Simulation summary

amorphous mixed oxide of indium, gallium and zinc in the atomic proportions 3:2:1, O atom (bonded to 2 In and 1 Ga; 3.74 Å from the defect) at an O vacancy holding one H (charge -1; as H on metal; the missing O was bonded to 3 In; nearest metals In at 1.9 Å, In at 2.0 Å, In at 2.4 Å, In at 3.0 Å and Ga at 3.5 Å)
functional: r²SCAN
remark: not checked against measurements; a learned potential made the glass; metals trap two of the electrons, and in HSE06 such forms are almost never as stable as charge +1; without the cell's charged background, about 0.2 eV higher per unit of positive charge; with the core hole its sign may differ
initial-state contribution to the O 1s binding energy shift from the average over O atoms in the defect-free film: -0.07 eV
ΔE_B(O 1s, initial state) with respect to the same site in the defect-free cell: -0.11 eV

second transition state in the aqueous cleavage of the Si-O bond of Si(OH)3-OB(OH)2 (a cluster model of borosilicate glass) by H2PO4⁻, 3 further explicit waters, etchant at 1 mol/L, associative path; at this point: Si-O breaks and H transfer
functional: ωB97M-V/SMD//B3LYP-D4
Wiberg index of the scissile Si–O bond to the leaving group: 0.40
intrinsic atomic orbital partial charge on the central silicon atom: 1.89 e
IAO atomic charge on the departing O atom: -0.78 e

5-atom In cluster on the β-Si₃N₄(101̄0) surface with NH₂ and NH groups at 4.5 and 4.5 per nm², respectively, lowest-energy geometry found, no chemical reaction with the support
functional: rev-vdW-DF2
remark: the same calculation in r2SCAN+rVV10 missed its lab check; may include a change of the surface itself
E_(N−1) + E_1 − E_N (adsorbed clusters and isolated adatom): 0.76 eV

orthorhombic titanium monosilicide (TiSi) [Pnma, No. 62], Ni substitutional on Ti
functional: PBEsol on r2SCAN geometries
remark: not checked against measurements
Ni impurity formation energy, referenced to bulk Ni and bulk Ti: 2.29 eV

AlOF (amorphous), ligand transfer F* + GaCl3 → Cl* + GaFCl2, which hands Cl to a top Al atom (originally bonded to 4 F and 2 O), lateral cell area of 1.39 nm²
functional: rev-vdW-DF2//r2SCAN+rVV10
remark: not checked against measurements; one site of one small amorphous model; the starting site has a lower form
adsorption energy of the reactant in the initial state, negative when bound: -1.16 eV
overall reaction energy, separated reactants to separated products: 0.66 eV

intermediate in the aqueous cleavage of the Si-F bond of Si(OH)3-F by water, no further explicit waters, etchant at 1 mol/L, associative path; at this point: adduct
functional: B3LYP-D4/C-PCM
r(Si–F_leaving): 1.680 angstrom

GaSb (F-43m) with Ge on 1.56% of the Sb sites (2.7×10²⁰ cm⁻³), periodic array of neutral dopants, at the undoped r2SCAN+rVV10 lattice, no spin-orbit coupling
functional: LAK on r2SCAN geometries
remark: not checked against measurements
E_V − E_F: 0.162 eV
energy difference between the conduction band edge and the Fermi level (E_c − E_F): 0.901 eV

adsorbed SiF₄ on bare Al(111), adsorbed as the whole molecule, 0.91 per square nanometre
functional: r2SCAN+rVV10
surface preparation energy (distortion to the adsorption geometry): 0.00 eV
adsorbate distortion energy: 0.00 eV
interaction energy of the deformed adsorbate and surface: -0.21 eV
change in nonlocal dispersion energy on adsorption: -0.14 eV
ΔZPVE upon adsorption: 0.00 eV
highest harmonic vibrational frequency of the adsorbate: 1022 cm^-1

4H-silicon carbide [P6₃mc, No. 186], Al substitutional on Si complexed with an O interstitial defect, 4H polytype, charge +1, on the Si site with 4 C at 1.88 to 1.89 Å and the C site with 4 Si at 1.88 to 1.90 Å, atom: Al with 1 O at 1.91 Å and 3 C at 1.91 to 1.97 Å, part of the defect
functional: r2SCAN ΔSCF
remark: such values missed their lab check, which had only other elements
Al 2p BE shift referenced to the aluminum-on-silicon defect with charge -1: 1.80 eV
initial-state component of the Al 2p XPS chemical shift, referenced to aluminum substituting for silicon in the -1 charge state: 1.75 eV
final-state screening term in ΔE_B(Al 2p) relative to Al_Si(q = -1): 0.05 eV

gaseous InClI2, name: chlorodiiodoindium
functional: binary-encounter-Bethe (BEB) theory on G0W0 levels//ωB97X-D3(BJ)
remark: this method missed its lab check
maximum of the total ionization cross section σ_ion(E) for electron collisions: 17.9 Å²

ordered Hf₀.₅Zr₀.₅O₂ [Pc, No. 7], Al substitutional on Zr complexed with an Al substitutional on Zr, polar orthorhombic polymorph, (001) planes occupied alternately by hafnium and zirconium, defect with net charge -1, electron spin 1/2 and symmetry close to C1
functional: HSE
remark: this charge is never the stable one
net unpaired spin on all aluminum atoms combined: -0.01 electrons
net unpaired spin on all hafnium atoms combined: -0.01 electrons
net unpaired spin on all oxygen atoms combined: 1.02 electrons
net unpaired spin on all zirconium atoms combined: 0.00 electrons

tetragonal P4mm PbZr₀.₅Ti₀.₅O₃(001) ferroelectric capacitor with Cr(001) electrodes under short-circuit boundary conditions, 16 cation planes thick, ending in (Zr,Ti)O2 below and PbO above, ordered alloy, bcc Cr strained to fit the film, abrupt single-domain model, polarized away from the top interface
functional: r2SCAN+rVV10
remark: not checked against measurements; sensitive to spin; carriers spilled into the film in r2SCAN+rVV10, so barriers and fields reflect a pinned band edge, not the interface
D-field in the middle of the film: 83.1 μC cm⁻²

hydrogen-terminated silicon (100)-(2×1) with one hydrogen atom at each end of every dimer, band of the C-C stretch of CH bonded to two C and Ru (the lower in wavenumber of 2 such; one mode per cell) at the reacting site after the step Si-H* + RuCp2 → Si-Ru(C5H5)* + CpH, lateral cell size 1.2 nm²
functional: r2SCAN+rVV10
remark: not checked against measurements; the product may have lower forms
IR intensity per cell with the field normal to the surface: 2.7 km/mol

tetragonal ditantalum silicide (Ta₂Si) [I4/mcm, No. 140], freestanding (100) thin film (t = 0.72 nm), 7 atomic planes, top and bottom surfaces terminated by silicon
functional: PBEsol on rescaled r2SCAN geometries
N(E_F): 0.686 states/(eV atom)

zinc oxide (ZnO), Ba substitutional on Zn, neutral defects, 1 × 10²⁰ cm⁻³, directionally averaged
functional: PBEsol (partly with r2SCAN force constants) + T-matrix and Boltzmann transport
remark: the same calculation in r2SCAN missed its lab check; may not be converged in the phonon mesh
300 K lattice thermal conductivity with phonon MFPs boundary-limited to 20 nm: 8.36 W/m-K
300 K lattice thermal conductivity with phonon MFPs boundary-limited to 100 nm: 13.9 W/m-K
300 K lattice thermal conductivity with phonon MFPs boundary-limited to 1000 nm: 19.1 W/m-K

HfO₂(001) (monoclinic, hydroxylated, bridging OH at 7.6 nm⁻²), surface Hf atom (bonded to 7 O; 1.4 Å below the adsorbate-free surface's top heavy atom) beside reacted XeF2 (split into Xe (with no bond to the surface) and 2 × F (on Hf)), adsorbed at an areal density of 0.95/nm²
functional: r2SCAN on r2SCAN+rVV10 geometries
remark: other products may be lower
Bader charge on Hf in the ground state: 2.62 e
QTAIM charge of Hf in the presence of the core hole, including the hole's charge: 2.76 e